DFT results

- amorphous SiO2 with 4.1 OH per nm², reaction O-H* + MoF6 → O-MoF5* + HF at a full inhibitor layer of butylphosphonic acid (bound by BuPO3H2 + OH* → PC4H10O3* + H2O; 3.4 per nm²), less one molecule per cell,, 1.45 nm² cell, gas at 10 Pa: transition-state theory on r²SCAN+rVV10 (remark: not checked against measurements; an unconfirmed saddle; one patch of a glass that a learned potential made; the separated products may be too high; the slab has a lower form; with estimated vibrations) log10 of the net rate per site in s⁻¹ at 250 °C, ignoring competing reactions -4.3, log10 of the net rate per site in s⁻¹ at 400 °C, ignoring competing reactions -3.6, log10 of the net rate per site in s⁻¹ at 550 °C, ignoring competing reactions -3.1
- amorphous Si<sub>3</sub>N<sub>4</sub> surface with 4.3 NH<sub>2</sub> nm⁻² and 4.3 NH nm⁻², reaction N-H* + WCl5 → N-WCl4* + HCl at a full inhibitor layer of acetylacetone (enol) (bound by Hacac + NH2* → C5H7O2* + NH3; 3.4 per nm²), 1.16 nm² surface unit cell, gas-phase pressure of 10 Pa: transition-state theory on r²SCAN+rVV10 (remark: not checked against measurements; a structure isn't fully relaxed; from a constrained structure, not a true saddle; its edge-sharing tetrahedra may be unusually reactive; one patch of a glass that a learned potential made; other bonds change too; the final products' energy is unknown; the slab has a lower form; with estimated vibrations) log10 of the net rate per site in s⁻¹ at 250 °C, ignoring competing reactions -30.9, log10 of the net rate per site in s⁻¹ at 400 °C, ignoring competing reactions -23.4, log10 of the net rate per site in s⁻¹ at 550 °C, ignoring competing reactions -19.4
- bare Ru(0001), reaction HfCl4 → HfCl3* + Cl* at a full inhibitor layer of ethanol (bound by EtOH → C2H5O* + ½ H2; 5.7 per nm²), 1.57 nm² cell, gas at 10 Pa: transition-state theory on r²SCAN+rVV10 (remark: not checked against measurements; a higher saddle may lie on the way; from a constrained structure, not a true saddle; the inhibitors move aside, over an unknown barrier; the top may be a constrained point on the way into the layer; with estimated vibrations) log10 of the net rate per site in s⁻¹ at 150 °C, ignoring competing reactions -3.7, log10 of the net rate per site in s⁻¹ at 250 °C, ignoring competing reactions -3.2, log10 of the net rate per site in s⁻¹ at 350 °C, ignoring competing reactions -2.7
- OH-terminated amorphous Al<sub>2</sub>O<sub>3</sub> (7.2 OH nm⁻²), reaction C2H2N3* + H* → triazole at a full inhibitor layer of 1,2,4-triazole (bound by triazole + OH* → C2H2N3* + H2O; 2.7 per nm²), lateral cell area: 1.11 nm²: transition-state theory on ωB97M-V//r²SCAN+rVV10 (remark: r2SCAN+rVV10 missed its lab check on layers' densities and losses; one patch of a glass that a learned potential made; the slab has a lower form; with estimated vibrations) log10 of the net rate per site in s⁻¹ at 150 °C, ignoring competing reactions -17.2, log10 of the net rate per site in s⁻¹ at 250 °C, ignoring competing reactions -10.6, log10 of the net rate per site in s⁻¹ at 350 °C, ignoring competing reactions -6.2, log10 of the net rate per site in s⁻¹ at 450 °C, ignoring competing reactions -3.3